Li4SbN3(112) slab (Ibca)
functional: r2SCAN
surface energy γ: 1.2 J m-2

BiRuO4(001) slab (C2)
functional: r2SCAN+rVV10
remark: may be polar
surface energy γ: 0.9 J m-2

LiCaNdF6(10-10) slab (P3)
functional: r2SCAN
surface energy γ: 0.7 J m-2

Mo2Re2H3 (Pbam), (100) surface
functional: r2SCAN
surface energy γ: 2.4 J m-2

Nb2Mn3Al (P63/mmc), (20-21) surface
functional: r2SCAN
surface energy γ: 2.3 J m-2

SnGeS3 (P21/c), (100) surface
functional: r2SCAN+rVV10
surface energy γ: 0.2 J m-2

Ba2CuHgO4(101) slab (P4/mmm)
functional: r2SCAN
surface energy γ: 0.7 J m-2

RbCO2N4(021) slab (C2/c)
functional: r2SCAN+rVV10
surface energy γ: 0.3 J m-2

NaAgF2(10-17) slab (R-3m)
functional: r2SCAN
surface energy γ: 0.5 J m-2

Sr2RhO5(103) slab (P212121)
functional: r2SCAN
remark: may be polar
surface energy γ: 0.8 J m-2

ordered Cs0.5Rb0.5Cu2F6(101) slab (P21)
functional: r2SCAN+rVV10
remark: may be polar
surface energy γ: 0.6 J m-2

Sc2PtAl(111) slab (Fm-3m)
functional: r2SCAN
surface energy γ: 1.3 J m-2

Cs3MgInSn3(011) slab (Pnma)
functional: r2SCAN
remark: may be polar
surface energy γ: 0.2 J m-2

Na3LiCd2Bi2O (Immm), (013) surface
functional: r2SCAN+rVV10
surface energy γ: 0.4 J m-2

ScV2Pd4Sb4(103) slab (I-42m)
functional: r2SCAN
surface energy γ: 1.1 J m-2

NaGeRuO5 (C2/c), (001) surface
functional: r2SCAN
remark: may be polar
surface energy γ: 1.2 J m-2

As2Se3(201) slab (Pnma)
functional: r2SCAN+D4
surface energy γ: 0.2 J m-2

KFeO2 (Pbca), (001) surface
functional: r2SCAN
surface energy γ: 1.1 J m-2

RbB2F7(010) slab (C2)
functional: r2SCAN
surface energy γ: 0.1 J m-2

CsInO2(112) slab (I-42d)
functional: r2SCAN+rVV10
surface energy γ: 1.0 J m-2

LaMoN3(010) slab (C2/c)
functional: r2SCAN
surface energy γ: 0.9 J m-2

MnFe2P3 (Pnma), (121) surface
functional: r2SCAN
surface energy γ: 1.7 J m-2

MoMnFe(001) slab (P4122)
functional: r2SCAN
surface energy γ: 2.6 J m-2

Rb2HgP(0001) slab (R-3m)
functional: r2SCAN+rVV10
surface energy γ: 0.3 J m-2